Simulation summary

rhombohedral CsNaTlBi (#160) by MGGAC -> average electron effective mass 0.32 m_e
tetragonal Y2Co5P2 (#123), +1.5% biaxial strain in the (001) plane by hybrid DFT (HSE06) -> electronic density of states near the Fermi level (within about 0.2 eV) 0.237 states/eV per atom, near-EF spin polarization 11.00 %, highest spin moment of any atom 1.873 μB
Ni3O8 (R-3) by MACE-MPA-0 (machine-learned potential) -> shear modulus (VRH average) 80.97 GPa, aggregate Young's modulus Y (VRH) 200.6 GPa, C11 260.9 GPa, C12 97.30 GPa, C13 57.64 GPa, C33 215.9 GPa
Fr3CsBrCl3 (Amm2) by DFT-PBEsol -> lowest ω_opt(Γ) (< 0 if imaginary) 21.94 cm^-1, one-third of the trace of the high-frequency dielectric tensor 2.631, optical absorption threshold at 10 per micron 5.225 eV, R at 589 nm 7.355 %, optical constant n at 589 nm 1.744, Im(ñ) at 589 nm 0.000
cubic MnCu3Te4 (#215) by hybrid DFT (HSE06) (remark: doubtful: it includes the strain energy of another functional's geometry) -> formation energy from the elements -0.16 eV/atom
cubic Kr (#225), +3% biaxial strain in the (111) plane by rVV10 -> average electron effective mass 0.44 m_e [measured: unstrained Kr (solid, Fm-3m): electron mass = 0.5 m_e (from Wannier series of methyl iodide impurity, impurity absorption spectra)]
tetragonal CsMg4SbP2 (#123) by hybrid DFT (HSE06) -> D_calc 3.097 g cm⁻³, nearest-neighbor distance averaged over all atoms 2.779 Å, unit-cell parameter a 4.489 Å, lattice parameter c 11.01 Å, average P-site bond length (4 nearest neighbors) 2.553 Å
orthorhombic TaVO4 (#26) by DFT-PBEsol -> D_calc 6.849 g cm⁻³, nearest-neighbor distance averaged over all atoms 1.948 Å, unit-cell parameter a 3.016 Å, lattice parameter b 4.898 Å, lattice parameter c 9.713 Å, average Ta-site bond length (6 nearest neighbors) 1.992 Å